Calculated properties

[HSE06+BSE] ordered Mg₀.₂₅Zn₀.₇₅S (space group #38): BSE refractive index at 589 nm = 2.523
[HSE06+BSE] SrHfO₃ (strontium hafnate) (space group #148): BSE refractive index at 589 nm = 2.005
[HSE06+BSE] BaCa3O4 (space group Cmmm): BSE refractive index at 589 nm = 2.018
[HSE06+BSE] Mg₂BeS₃ (magnesium beryllium sulfide) (space group #9): BSE refractive index at 589 nm = 2.361
[HSE06+BSE] normal spinel magnesium aluminum oxide, +1.6% uniaxial strain along [110], other dimensions held: BSE refractive index at 589 nm = 1.782 [measured: unstrained MgAl2O4 (spinel, Fd-3m): refractive index 1.727 (single crystal, at 589 nm)]
[HSE06+BSE] A-type Y2O3 (space group P-3m1), +2.25% uniaxial strain along [1-100]: BSE refractive index at 589 nm = 2.171 [measured: unstrained Y2O3 (Ia-3): refractive index 1.87 (at 5000 nm)]
[HSE06+BSE] Na₂PbI₄ (sodium lead iodide) (space group #65): BSE refractive index at 589 nm = 2.458
[HSE06+BSE] CdLa2SiO6 (space group R-3): BSE refractive index at 589 nm = 2.159
[HSE06+BSE] BaPdH6 (space group R-3m): BSE refractive index at 589 nm = 2.568
[HSE06+BSE] akimotoite (magnesium metasilicate): BSE refractive index at 589 nm = 1.774 [measured: MgSiO3 (clinoenstatite, P21/c): refractive index 1.654 (at 589 nm)]
[G0W0+BSE] MgB2GeN4 (space group I-42m), +2.4% uniaxial strain along [100]: BSE refractive index at 589 nm = 2.283
[HSE06+BSE] ScGa₂N₃ (scandium gallium nitride) (space group #44): BSE refractive index at 589 nm = 2.517
[HSE06+BSE] LuScIn2N4 (space group P2/m): BSE refractive index at 589 nm = 3.001
[HSE06+BSE] SrClBr (space group #166), +1% biaxial strain in the (11-20) plane: BSE refractive index at 589 nm = 1.910
[HSE06+BSE] orthorhombic magnesium silicon nitride (space group #33), +1.5% biaxial strain in the (100) plane: BSE refractive index at 589 nm = 2.156
[HSE06+BSE] MgI₂ (magnesium iodide) (space group #166): BSE refractive index at 589 nm = 2.311
[HSE06+BSE] HfZnSiO₅ (space group #15): BSE refractive index at 589 nm = 1.909
[HSE06+BSE] KAlS₂ (potassium aluminum sulfide) (space group #15): BSE refractive index at 589 nm = 2.092
[G0W0+BSE] AlNaAsH (space group #186), +2% uniaxial strain along [11-20], other dimensions held: BSE refractive index at 589 nm = 2.823
[HSE06+BSE] ordered Ga₀.₂₅Al₀.₇₅N (space group #115), -3.6% biaxial strain in the (001) plane: BSE refractive index at 589 nm = 2.242
[HSE06+BSE] BaPbHf₂O₆ (barium lead hafnium oxide) (space group #44): BSE refractive index at 589 nm = 2.395
[G0W0+BSE] CaY₂SnO₆ (calcium yttrium tin oxide) (space group #146), +1.5% biaxial strain in the (10-10) plane: BSE refractive index at 589 nm = 2.048
[HSE06+BSE] Mg2SnO4 (space group Pbam), on the lattice of Cd2SnO4: BSE refractive index at 589 nm = 2.011
[HSE06+BSE] Rb2CaBr2I2 (space group I4/mmm): BSE refractive index at 589 nm = 1.946